DFT results

Formula; Theory; Remark; Result
F_ad on free-standing ML 2H-MoS₂ at 2% tensile biaxial strain; HSE06 hybrid DFT; not checked against measurements; formation energy when neutral (from F2 gas) -0.29 eV
Sc on Se's site in free-standing monolayer 2H-WSe2; rev-vdW-DF2; "a lower bound, as the guest's own compounds aren't counted; not checked against measurements"; "formation energy when neutral (W-rich, with Sc from hcp Sc) 1.38 eV; formation energy when neutral (Se-rich, with Sc from hcp Sc) 2.12 eV"